Computed values

## gaseous Sn(NH2)3, name: triamidotin
binary-encounter-Bethe (BEB) theory on G0W0 levels//ωB97X-D3(BJ) results
remark: not checked against measurements
total EI cross section (8 eV): 0.0382 Å²
total EI cross section (10 eV): 0.391 Å²
total EI cross section (12 eV): 1.31 Å²
total EI cross section (15 eV): 2.95 Å²
total EI cross section (20 eV): 5.84 Å²
total EI cross section (30 eV): 9.67 Å²

## gaseous HfFCl, name: chlorofluorohafnium
binary-encounter-Bethe (BEB) theory on G0W0 levels//ωB97X-D3(BJ) results
remark: not checked against measurements
total EI cross section (8 eV): 0.0663 Å²
total EI cross section (10 eV): 0.725 Å²
total EI cross section (12 eV): 1.31 Å²
total EI cross section (15 eV): 2.59 Å²
total EI cross section (20 eV): 4.77 Å²
total EI cross section (30 eV): 7.38 Å²

## gaseous IrCp2, name: bis(cyclopentadienyl)iridium
binary-encounter-Bethe (BEB) theory on G0W0 levels//ωB97X-D3(BJ) results
remark: not checked against measurements
total EI cross section (8 eV): 1.16 Å²
total EI cross section (10 eV): 3.07 Å²
total EI cross section (12 eV): 5.43 Å²
total EI cross section (15 eV): 9.55 Å²
total EI cross section (20 eV): 16.6 Å²
total EI cross section (30 eV): 26.2 Å²

## gaseous TeMe(NiPr2), name: (diisopropylamido)(methyl)tellurium
binary-encounter-Bethe (BEB) theory on G0W0 levels//ωB97X-D3(BJ) results
remark: not checked against measurements
total EI cross section (8 eV): 0.164 Å²
total EI cross section (10 eV): 1.32 Å²
total EI cross section (12 eV): 2.63 Å²
total EI cross section (15 eV): 5.89 Å²
total EI cross section (20 eV): 12.6 Å²
total EI cross section (30 eV): 21.8 Å²

## gaseous LaMe2, name: dimethyllanthanum
binary-encounter-Bethe (BEB) theory on G0W0 levels//ωB97X-D3(BJ) results
remark: not checked against measurements
total EI cross section (8 eV): 1.38 Å²
total EI cross section (10 eV): 2.82 Å²
total EI cross section (12 eV): 4.19 Å²
total EI cross section (15 eV): 6.42 Å²
total EI cross section (20 eV): 9.42 Å²
total EI cross section (30 eV): 12.9 Å²

## gaseous SiMe2(NHtBu), name: (tert-butylamido)dimethylsilicon
binary-encounter-Bethe (BEB) theory on G0W0 levels//ωB97X-D3(BJ) results
remark: not checked against measurements
total EI cross section (8 eV): 0.218 Å²
total EI cross section (10 eV): 0.678 Å²
total EI cross section (12 eV): 1.43 Å²
total EI cross section (15 eV): 3.85 Å²
total EI cross section (20 eV): 9.55 Å²
total EI cross section (30 eV): 17.5 Å²

## gaseous MoMe5, name: pentamethylmolybdenum
binary-encounter-Bethe (BEB) theory on G0W0 levels//ωB97X-D3(BJ) results
remark: not checked against measurements
total EI cross section (8 eV): 0.0690 Å²
total EI cross section (10 eV): 0.446 Å²
total EI cross section (12 eV): 1.75 Å²
total EI cross section (15 eV): 4.67 Å²
total EI cross section (20 eV): 10.4 Å²
total EI cross section (30 eV): 17.8 Å²

## gaseous TiCl(NMe2)2, name: chlorobis(dimethylamido)titanium
binary-encounter-Bethe (BEB) theory on G0W0 levels//ωB97X-D3(BJ) results
remark: not checked against measurements
total EI cross section (8 eV): 0.0592 Å²
total EI cross section (10 eV): 0.571 Å²
total EI cross section (12 eV): 1.60 Å²
total EI cross section (15 eV): 4.30 Å²
total EI cross section (20 eV): 9.77 Å²
total EI cross section (30 eV): 17.5 Å²

## gaseous TiBr, name: titanium monobromide
binary-encounter-Bethe (BEB) theory on G0W0 levels//ωB97X-D3(BJ) results
remark: not checked against measurements
total EI cross section (8 eV): 0.160 Å²
total EI cross section (10 eV): 0.707 Å²
total EI cross section (12 eV): 1.95 Å²
total EI cross section (15 eV): 3.81 Å²
total EI cross section (20 eV): 6.01 Å²
total EI cross section (30 eV): 8.35 Å²

## gaseous Zn(acac), name: (acetylacetonato)zinc
binary-encounter-Bethe (BEB) theory on G0W0 levels//ωB97X-D3(BJ) results
remark: not checked against measurements
total EI cross section (8 eV): 0.0919 Å²
total EI cross section (10 eV): 0.586 Å²
total EI cross section (12 eV): 1.35 Å²
total EI cross section (15 eV): 2.86 Å²
total EI cross section (20 eV): 6.36 Å²
total EI cross section (30 eV): 11.7 Å²

## gaseous InMe2(OH2), name: aquadimethylindium
binary-encounter-Bethe (BEB) theory on G0W0 levels//ωB97X-D3(BJ) results
remark: not checked against measurements
total EI cross section (8 eV): 0.332 Å²
total EI cross section (10 eV): 0.943 Å²
total EI cross section (12 eV): 1.66 Å²
total EI cross section (15 eV): 3.20 Å²
total EI cross section (20 eV): 6.12 Å²
total EI cross section (30 eV): 10.3 Å²

## gaseous Rh(NH2)2, name: diamidorhodium
binary-encounter-Bethe (BEB) theory on G0W0 levels//ωB97X-D3(BJ) results
remark: not checked against measurements
total EI cross section (8 eV): 0.00550 Å²
total EI cross section (10 eV): 0.654 Å²
total EI cross section (12 eV): 1.81 Å²
total EI cross section (15 eV): 3.58 Å²
total EI cross section (20 eV): 6.35 Å²
total EI cross section (30 eV): 9.91 Å²

## gaseous Ge(OH), name: hydroxogermanium
binary-encounter-Bethe (BEB) theory on G0W0 levels//ωB97X-D3(BJ) results
remark: not checked against measurements
total EI cross section (8 eV): 0.201 Å²
total EI cross section (10 eV): 0.656 Å²
total EI cross section (12 eV): 1.06 Å²
total EI cross section (15 eV): 1.90 Å²
total EI cross section (20 eV): 3.18 Å²
total EI cross section (30 eV): 4.77 Å²

## gaseous FeCp(CO)2, name: dicarbonyl(cyclopentadienyl)iron
binary-encounter-Bethe (BEB) theory on Hartree-Fock orbitals with an ωB97M-V threshold results
remark: not checked against measurements
total EI cross section (8 eV): 0.0877 Å²
total EI cross section (10 eV): 0.506 Å²
total EI cross section (12 eV): 1.30 Å²
total EI cross section (15 eV): 2.45 Å²

## gaseous Ru(Me-amd)2(CO)2, name: dicarbonylbis(N,N'-dimethylacetamidinato)ruthenium
binary-encounter-Bethe (BEB) theory on G0W0 levels//ωB97X-D3(BJ) results
remark: not checked against measurements
total EI cross section (8 eV): 0.295 Å²
total EI cross section (10 eV): 1.71 Å²
total EI cross section (12 eV): 3.87 Å²
total EI cross section (15 eV): 7.87 Å²
total EI cross section (20 eV): 17.4 Å²
total EI cross section (30 eV): 31.2 Å²